Computed values

LiCu3 (space group Pmmn), (001) surface by RPBE (remark: relaxed again to a volume 9% larger than its try's) → ΔE_O (RPBE) -0.08 eV, DFT-RPBE CO adsorption energy -0.63 eV, RPBE adsorption energy of O relative to that of CO 0.55 eV
FeB-type hafnium monosilicide, (210)-oriented surface by r2SCAN meta-GGA (remark: on (210), C next to Hf, H to Hf and Si) → DFT-r2SCAN reaction barrier for CH4 dissociation starting from the free molecule and clean surface 0.94 eV, DFT-r2SCAN reaction barrier for CH4 dissociation from the adsorbed molecular precursor 1.16 eV, transition-state (TS) energy for CH4 splitting at the r2SCAN level 0.94 eV, r²SCAN co-adsorption energy of adjacent CH4 fragments 0.62 eV
B4O3N2 (space group #8) by HSE06 hybrid DFT → computed bandgap energy 5.5 eV
Ba2MgSnTe4 (space group #10) by r2SCAN meta-GGA → magnetic moment per atom 0.0 μ_B/atom
Mn3Fe3Ge2 (space group #187) by r2SCAN meta-GGA → average energy of a set of vacancies 0.92 eV
Fe4Pt4Ge (space group #139) by r2SCAN meta-GGA → density ρ 14.29 g cm⁻³, cohesion energy 5.26 eV atom⁻¹, N(EF) 0.515 per eV per atom
Zr2N (space group #141) by r²SCAN+rVV10 → shear modulus 94 GPa, elastic modulus (E) 238 GPa
Fe4Ir3Al (space group #11) by r2SCAN meta-GGA → density ρ 13.06 g cm⁻³, ΔE vs. competing phases 69 meV/atom, cohesion energy 5.78 eV atom⁻¹, N(EF) 0.30 per eV per atom
Tm4Rh7Ge6 (space group #229) by r2SCAN meta-GGA (remark: 4f moments left out) → magnetic moment per atom 0.0 μ_B/atom
YNi2Cu3 (space group #44) by GGA-PBEsol → shear modulus 58 GPa, elastic modulus (E) 153 GPa
Mn2FeRu5 (space group #38) by r2SCAN meta-GGA → ΔEf 0.0 eV atom⁻¹
NiPt2Zn (space group #123) by r2SCAN meta-GGA → ΔEf -0.4 eV atom⁻¹
D024 ZrPt3 by r2SCAN meta-GGA → shear modulus 108 GPa, elastic modulus (E) 283 GPa
Al3TaN4 (space group #186), (10-12)-oriented surface by r2SCAN meta-GGA (remark: may be polar) → γ_surf 2.3 J m⁻²
K2Zn3O4 (space group #15) by r2SCAN meta-GGA → density ρ 4.31 g cm⁻³, ΔE vs. competing phases -17 meV/atom, cohesion energy 3.53 eV atom⁻¹
LaBe12Si (space group #12) by r2SCAN meta-GGA → volume per atom 10 Å^3/atom
Nb15AlC16 (space group #229) by r2SCAN meta-GGA → magnetic moment per atom 0.0 μ_B/atom
gamma-trigermanium tetranitride (space group #227), H interstitial defect (H_{i}) by r2SCAN meta-GGA (remark: in a cell of 28 atoms, may include the filling of a band) → binding energy Eb of one inserted H atom -2.33 eV
pure-silica zeolite RHO (silicon(IV) oxide) by HSE06 hybrid DFT → computed bandgap energy 7.5 eV; vs expt.: SiO2 (phase not stated): band gap 8.8 eV
GaIrO4 (space group #65), (100)-oriented surface by r2SCAN meta-GGA → work function 6.7 eV
Zr5Pt2In4 (space group Pbam), (710) surface by r2SCAN meta-GGA → γ_surf 1.6 J m⁻²
BaYHO2 (space group P4/mmm), (001) surface by r2SCAN meta-GGA → valence band maximum below the vacuum level 4.3 eV
thorium orthogermanate (space group #14) by r2SCAN meta-GGA → EST(h⁺) 0.76 eV, hole polaron level above the VBM 2.45 eV
Tb2Ge2O7 (space group Fd-3m) by r²SCAN+rVV10 → density ρ 7.83 g cm⁻³, ΔE vs. competing phases -54 meV/atom